Computed values

BaHgO2 in P63/mmc / r²SCAN (remark: doubtful: two programs disagree under PBEsol) / birefringence (ne − no): 0.271
half-Heusler HfIrSb in F-43m / AK13 / birefringence (ne − no): 0.000
BrH3Sr2 in P-3m1, in the Ba2H3Br lattice / GGA-PBEsol (remark: doubtful: two programs disagree under PBEsol) / birefringence (ne − no): -0.109
Li7O2I3 in I4/mmm / GGA-PBEsol (remark: doubtful) / birefringence (ne − no): -0.008
Al5AsN2P2 in I-4m2 / GGA-PBEsol (remark: doubtful: two programs disagree under PBEsol) / birefringence (ne − no): 0.070
AcCsO2 in P6_3/mmc / r²SCAN (remark: doubtful: two programs disagree under PBEsol) / birefringence (ne − no): -0.064
AcBaGaO4 in I4mm / AM05 (remark: doubtful) / birefringence (ne − no): 0.025
LuO2SSc in P4mm / r²SCAN / birefringence (ne − no): -0.025
Ca2O6WZn in I4/m / HLE16 (remark: doubtful) / birefringence (ne − no): 0.021
CsO8S2Sc in P-3m1, in the RbScS2O8 lattice / GGA-PBEsol (remark: doubtful: two programs disagree under PBEsol) / birefringence (ne − no): -0.044
KAg3SnSe4 in P-43m / GAM / birefringence (ne − no): 0.000
LaAlIn2O6 in R-3 / r²SCAN (remark: doubtful: two programs disagree under PBEsol) / birefringence (ne − no): -0.026